First-principles data

ScMgZn2 in Cmcm; DFT (r2SCAN); bandwidth of hyperbolic dispersion: 0.00 eV; avg. Im ε_inter for λ from 800 to 2500 nm: 35
Tl₂CoGeO₆ in No. 146; r²SCAN+U shifted to the HSE06 gap; no(589 nm): 2.63; real part of the refractive index for E ∥ c at 589 nm: 2.45
Fr₂LiCmI₆ in No. 225; r²SCAN+rVV10 shifted to the HSE06 gap; absorption threshold for vertical transitions at α = 10 μm⁻¹: 5.05 eV; α_dir(589 nm): 0.00 per μm; theoretical maximum power conversion efficiency of a 0.5 μm thick solar cell from direct absorption: 0.0 %
ordered W₀.₇₅Mo₀.₂₅ in No. 123; DFT (r2SCAN); g(EF): 0.48 per eV per atom
Ho₂NiAs₂ in No. 194; DFT (r2SCAN); ε′(633 nm): 7.9; imaginary part of the relative permittivity at 633 nm: 9.2
Ni2IrAu in P4/mmm; DFT (r2SCAN); electron occupation of the 3d subshell per nickel atom: 8.8; occupied Ni 3d band center relative to the Fermi level: -1.84 eV; electron occupation of the 5d subshell per iridium atom: 8.0; occupied Ir 5d band center relative to the Fermi level: -3.49 eV; electron occupation of the 5d subshell per gold atom: 9.7; occupied Au 5d band center relative to the Fermi level: -4.80 eV
KSb₂F₇ in No. 14; r²SCAN+rVV10; elastic stiffness C11: 32.1 GPa; elastic stiffness C12: 22.7 GPa; elastic stiffness C13: 20.6 GPa; elastic stiffness C22: 71.8 GPa; elastic stiffness C23: 18.3 GPa; elastic stiffness C33: 35.2 GPa
LaSc₂S₄ in No. 63; DFT (r2SCAN); shear modulus: 45.9 GPa; modulus of elasticity in tension: 117 GPa; Poisson coefficient: 0.27; density ρ: 3.98 g/cm3; bulk modulus under hydrostatic loading: 84.0 GPa; universal anisotropy index A^U: 0.30